Calculated properties

Formula	Space group	System	Theory	Remark	Result
ordered Sn0.5Si0.5O2	#113	(100) face, thickness t = 6.8 Å	PBE	-	surface formation energy 0.78 J m⁻²
Au3CuSn4	#12	(100) face, thickness t = 16.5 Å	PW91	-	calculated band gap Eg 0.00 eV
InAl6	#12	-	PET-OMAD-S (machine-learned potential)	-	incompressibility 69 GPa
SnGe4SeTe4	R3m	(11-20) surface, 4.2 Å film	PBEsol	-	ionization potential 4.54 eV
Cu3Sn	#194	Bi_Sn center, 1 in every 6 substituted	r²SCAN+SOC	doubtful: it includes the strain energy of another functional's geometry	substitution energy 1.03 eV
TaNbO5	#31	(100) face, thickness t = 7.7 Å	PBE	-	electron affinity 4.02 eV
AgAl3	#12	(001) face, thickness t = 4.8 Å	PBEsol	-	mean density of states in a window of roughly ±0.2 eV centred on EF 0.366 states/eV per atom
ordered CuIn0.5Al0.5Se2	#82	neutral Vac_Cu center (site 2 of 2), 32 atoms/cell	PBE	-	mean radial displacement of the defect's first coordination shell (positive outward) -0.090 Å; displacement d_max of the most displaced host atom 0.093 Å